DFT results

formula, space group, case, functional, remark, result, experimental value
SrMoNiP2, I-4m2, "(100) surface, 7.8 Å film", TM, doubtful: it includes the strain energy of another functional's geometry, surface energy σ 1.55 J/m2, -
Co1 Pd3 Si4, #6, "Ni_{Co} center, on 1 of 4 sublattice sites", hybrid DFT (HSE06), -, DOS within ~0.4 eV of E_F 0.204 states/eV per atom, -
F2 K1 O2 P1, #62, "neutral V_{P} center, 24 atoms/cell", hybrid DFT (HSE06), doubtful: the result may have an error that comes from the set-up or the analysis, mean outward relaxation of the nearest neighbours around the defect -0.571 Å, -
TaSn2SSe5, P3m1, "neutral Se vacancy (site 4 of 5), 36-atom cell", r2SCAN+rVV10, -, DOS within ~0.4 eV of E_F 0.255 states/eV per atom, -
N5 Nb1 V3, #8, -, AM05, -, DOS within ~0.4 eV of E_F 0.449 states/eV per atom, -
MoCo3Al2, P4/mmm, "(101) surface, 13.1 Å film", DFT (PBEsol), -, calculated electronic band gap 0.00 eV, -
C2 Hf1 Si1, #115, "neutral V_{Hf} center, 32-atom supercell, referenced to the pure elements", WC, doubtful: it includes the strain energy of another functional's geometry, defect formation energy 3.72 eV, -
Mg1 Zr3, #59, -, DFT-LDA, -, DOS within ~0.2 eV of E_F 0.902 states/eV per atom; G_VRH 46.19 GPa; VRH Young's modulus 118.3 GPa; isotropic Poisson ratio (VRH) 0.280; longitudinal wave velocity of the polycrystalline aggregate 5.085 km s⁻¹; aggregate shear-wave velocity V_S 2.809 km s⁻¹, -
La2 Pd4 Sc1 Si3, #21, -, DFT (r2SCAN), -, DOS within ~0.4 eV of E_F 0.600 states/eV per atom, -
Po1 Zn1, #216, "Au_{Zn} center, on 1 of 16 sublattice sites", DFT (r2SCAN), -, a-axis length 6.325 Å; average distance from the dopant site to its 4 nearest neighbors 2.796 Å; change in cell volume per atom 0.014 %, -
As2 Cd1, #92, "(100) surface plane, d_slab = 8.4 Å", mTASK, -, calculated electronic band gap 0.44 eV, "bulk As2 Cd1 (I4122): band gap 1.0 eV (approximate value, crystalline)"
ordered CsK0.25Rb0.75HgTe, #16, -, DFT (PBEsol), doubtful, electron effective mass m* 0.34 m_0, -
Hf2 Nb1 S8 Zr1, #6, -, HSE06+D3(BJ), -, calculated electronic band gap 0.00 eV, -
Rb2 Se5, #12, "(010) surface plane, d_slab = 8.5 Å", hybrid DFT (HSE06), -, CBM depth below vacuum 2.77 eV, -
Ni4 Rh3, #139, "(001) surface plane, d_slab = 12.2 Å", DFT (PBEsol), -, DOS within ~0.2 eV of E_F 1.776 states/eV per atom; spin polarization near the Fermi level -28.21 %; maximum local spin moment 0.747 Bohr magnetons, -
Al2 Ga3 In1 N6, #157, -, N12-SX, -, calculated min. direct gap 3.622 eV; reciprocal of the direction-averaged inverse hole effective mass 0.594 m_0, -
H1 Li1 Se1, #9, "neutral V_{Li} center, 72 atoms/cell", MS-PBEl, "doubtful: the moment doesn't fit the electron count, so bands are partly filled on this k-mesh", total magnetic moment per cell 0.750 Bohr magnetons; maximum local spin moment 0.153 Bohr magnetons, -
ordered In0.625Al0.375As, #8, "Fe_{Al} center (site 2 of 3), on 1 of 6 sublattice sites", hybrid DFT (HSE06), doubtful: it includes the strain energy of another functional's geometry, substitutional energy 1.66 eV, -
Ag6 Hg1 In1 Mg4, #10, -, hybrid DFT (HSE06), -, DOS within ~0.4 eV of E_F 0.213 states/eV per atom, -
Ag1 Cu2 P1 S4, #31, "Cd_{Ag} center, on 1 of 4 sublattice sites", PET-OMAD-S (machine-learned potential), -, substitutional energy -0.30 eV, -
Al1 Co2 Zr2, #127, "(100) surface plane, d_slab = 3.4 Å", hybrid DFT (HSE06), doubtful: it includes the strain energy of another functional's geometry, surface energy σ 1.97 J/m2, -
Ag3 Sb1 Sn1, #11, -, vdW-DF2, -, formation energy per atom 0.13 eV atom⁻¹, -
Ga1 In6 Mg5, #71, "(001) surface plane, d_slab = 20.2 Å", DFT (r2SCAN), doubtful, DOS within ~0.2 eV of E_F 0.360 states/eV per atom, -
Y2FeGa6, Fm-3m, -, DFT (PBEsol), -, B_0 95 GPa, -